DFT-r2SCAN run on ZrN in Fm-3m, in uniaxial strain normal to (110), lateral lattice held (remark: past the first instability in r2SCAN) finished: Cauchy stress at 18% tensile strain = 45.1 GPa, Cauchy stress at 21% tensile strain = 47.3 GPa, Cauchy stress at 24% tensile strain = 48.3 GPa, Cauchy stress at 27% tensile strain = 48.4 GPa, Cauchy stress at 30% tensile strain = 48.1 GPa, Cauchy stress at 33% tensile strain = 47.5 GPa
RPBE run on Nb in Im-3m, in tension along [111], other stresses relaxed (remark: past the first instability in r2SCAN) finished: Cauchy stress at 30% tensile strain = 24.6 GPa, Cauchy stress at 32.5% tensile strain = 25.5 GPa, Cauchy stress at 35% tensile strain = 26.0 GPa, Cauchy stress at 37.5% tensile strain = 25.6 GPa, Cauchy stress at 40% tensile strain = 24.3 GPa
RPBE run on Ag in Fm-3m, in tension along [211], other stresses relaxed (remark: past the first instability in r2SCAN) finished: Cauchy stress at 10% tensile strain = 4.58 GPa, Cauchy stress at 12.5% tensile strain = 5.07 GPa, Cauchy stress at 15% tensile strain = 5.35 GPa, Cauchy stress at 17.5% tensile strain = 5.40 GPa, Cauchy stress at 20% tensile strain = 5.33 GPa, Cauchy stress at 22.5% tensile strain = 5.14 GPa
DFT-PBEsol run on titanium nitride TiN in No. 225, ordered alloy with Fe substituting for 1 of 8 Ti atoms, neutral Ti7FeN8 cell of symmetry Fm-3m, in tension along [100], other stresses relaxed finished: Cauchy stress at 1% tensile strain = 4.94 GPa, Cauchy stress at 2.5% tensile strain = 11.4 GPa, Cauchy stress at 5% tensile strain = 20.0 GPa, Cauchy stress at 7.5% tensile strain = 26.2 GPa, Cauchy stress at 10% tensile strain = 29.9 GPa, Cauchy stress at 12.5% tensile strain = 31.8 GPa
DFT-PBEsol run on Co in No. 194, in uniaxial strain normal to (11-20), lateral lattice held (remark: past the first instability in PBEsol) finished: Cauchy stress at 60% tensile strain = 33.6 GPa
DFT-r2SCAN run on ZrB2 in P6/mmm, AlB2-type structure, in tension along [0001], other stresses relaxed finished: Cauchy stress at 15% tensile strain = 41.9 GPa, Cauchy stress at 17.5% tensile strain = 45.7 GPa, Cauchy stress at 20% tensile strain = 48.9 GPa, Cauchy stress at 22.5% tensile strain = 51.5 GPa, Cauchy stress at 25% tensile strain = 53.4 GPa, Cauchy stress at 27.5% tensile strain = 54.5 GPa
DFT-r2SCAN run on PtAl2 in Fm-3m, fluorite-type structure, in tension along [210], other stresses relaxed finished: Cauchy stress at 1% tensile strain = 1.16 GPa, Cauchy stress at 2.5% tensile strain = 2.89 GPa, Cauchy stress at 5% tensile strain = 5.88 GPa, Cauchy stress at 7.5% tensile strain = 8.66 GPa
DFT-PBEsol run on intermetallic Ni3Sn4 in No. 12, Ni3Sn4-type structure, axes b < c < a, β = 105°, in tension along [001], other stresses relaxed finished: Cauchy stress at 1% tensile strain = 1.33 GPa, Cauchy stress at 2.5% tensile strain = 3.04 GPa, Cauchy stress at 5% tensile strain = 5.35 GPa, Cauchy stress at 7.5% tensile strain = 6.78 GPa, Cauchy stress at 8.8% tensile strain = 7.20 GPa, Cauchy stress at 10% tensile strain = 7.37 GPa
RPBE run on W in Im-3m, ordered alloy with Ag on 1 of 16 W sites, neutral W15Ag cell of symmetry Pm-3m, in tension along [100], other stresses relaxed finished: Cauchy stress at 1% tensile strain = 3.14 GPa, Cauchy stress at 2.5% tensile strain = 7.38 GPa, Cauchy stress at 5% tensile strain = 13.2 GPa, Cauchy stress at 7.5% tensile strain = 17.5 GPa, Cauchy stress at 10% tensile strain = 19.5 GPa, Cauchy stress at 12.5% tensile strain = 19.9 GPa
RPBE run on aluminum nitride AlN in No. 186, ordered alloy with Sn substituting for 1 of 8 Al atoms, wurtzite structure, neutral Al7SnN8 cell of symmetry Cm, in tension along [0001], other stresses relaxed (remark: may be of another magnetic state; the cell distorts with no load, and only one orientation of that was followed) finished: Cauchy stress at 1% tensile strain = 2.68 GPa, Cauchy stress at 2.5% tensile strain = 6.76 GPa, Cauchy stress at 5% tensile strain = 13.4 GPa, Cauchy stress at 7.5% tensile strain = 19.3 GPa, Cauchy stress at 8.8% tensile strain = 21.7 GPa, Cauchy stress at 10% tensile strain = 23.8 GPa
DFT-r2SCAN run on NiSi in Pnma, MnP-type structure, axes b < a < c, in uniaxial strain normal to (001), lateral lattice held (remark: not well converged with the k-mesh, so an early peak may not be real) finished: Cauchy stress at 1.2% tensile strain = 2.92 GPa, Cauchy stress at 3% tensile strain = 7.08 GPa, Cauchy stress at 6% tensile strain = 12.7 GPa, Cauchy stress at 9% tensile strain = 16.8 GPa
RPBE run on tin oxide SnO2 in No. 136, rutile-type structure, in tension along [001], other stresses relaxed finished: Cauchy stress at 15% tensile strain = 23.8 GPa, Cauchy stress at 17.5% tensile strain = 25.4 GPa, Cauchy stress at 20% tensile strain = 26.5 GPa
DFT-PBEsol run on intermetallic CoAl in No. 221, in uniaxial strain normal to (110), lateral lattice held (remark: past the first instability in r2SCAN) finished: Cauchy stress at 15% tensile strain = 33.1 GPa, Cauchy stress at 18% tensile strain = 35.5 GPa, Cauchy stress at 21% tensile strain = 36.9 GPa, Cauchy stress at 24% tensile strain = 37.4 GPa, Cauchy stress at 27% tensile strain = 37.4 GPa, Cauchy stress at 30% tensile strain = 36.8 GPa
RPBE run on GeTe in No. 160, polar rhombohedral structure, in tension along [10-1-1], other stresses relaxed finished: Cauchy stress at 10% tensile strain = 0.81 GPa
DFT-PBEsol run on AsB in No. 216, under a constant hydrostatic pressure of 4 GPa, in tension along [100], other stresses relaxed, stress and strain counted from the hydrostatic state finished: Cauchy stress at 1% tensile strain = 2.61 GPa, Cauchy stress at 2.5% tensile strain = 6.51 GPa, Cauchy stress at 5% tensile strain = 13.1 GPa, Cauchy stress at 7.5% tensile strain = 19.6 GPa, Cauchy stress at 10% tensile strain = 25.9 GPa, Cauchy stress at 12.5% tensile strain = 31.8 GPa
DFT-r2SCAN run on CSi in No. 186, 6H polytype, in tension along [2-1-10], other stresses relaxed finished: Cauchy stress at 15% tensile strain = 48.7 GPa, Cauchy stress at 17.5% tensile strain = 52.5 GPa, Cauchy stress at 20% tensile strain = 55.4 GPa, Cauchy stress at 22.5% tensile strain = 57.4 GPa, Cauchy stress at 25% tensile strain = 58.4 GPa, Cauchy stress at 27.5% tensile strain = 58.9 GPa